Simulation summary

At the DFT (PBEsol) level, the (11-20) surface of MgSc2Se in R-3m, rhombohedral (3.6 Å slab) shows a near-Fermi-level density of states (DOS, window half-width ≈ 0.2 eV) of 1.431 states/eV per atom.
According to r2SCAN+D3(BJ), an isolated sheet of ordered NiTe0.5Se1.5 in R-3m, rhombohedral (2L) has a near-Fermi-level density of states (DOS, window half-width ≈ 0.2 eV) of 0.444 states/eV per atom.
At the MVS level, the (010) surface of Ge3Pd2Sc2 in Cmcm, orthorhombic (8.8 Å slab) shows a near-Fermi-level density of states (DOS, window half-width ≈ 0.2 eV) of 0.504 states/eV per atom.
At the DFT (PBEsol) level, the (11-20) surface of Ir3Pt in R-3m, rhombohedral (6.8 Å slab) shows a near-Fermi-level density of states (DOS, window half-width ≈ 0.2 eV) of 1.405 states/eV per atom.